At the WC level, trigonal Ba2Al3GaO8 in P3, trigonal (remark: doubtful: it includes the strain energy of another functional's geometry) shows an energy of mixing from BaAl2O4 and BaGa2O4 in the P6322 structure of 2.573 meV/atom.
At the SOGGA11 level, hexagonal BaAlGaO4 in P63, hexagonal (remark: doubtful: the cell and its end members may not have kept one structure) shows an energy of mixing from BaAl2O4 and BaGa2O4 in the P6322 structure of 2.752 meV/atom.